Computed values

When the reaction Ru(dmbd)(CO)3 → Ru(dmbd)(CO)2* + CO* (Ru(dmbd)(CO)3 = tricarbonyl(2,3-dimethylbutadiene)ruthenium) at a full inhibitor layer of aniline (bound by aniline → C6H6N* + ½ H2; 1.9 per nm²) on Ru(0001) (clean surface) (lateral cell area: 1.57 nm²) is calculated with r2SCAN+rVV10, the Bader charge of the reacting C atom at the transition state is 0.43 e.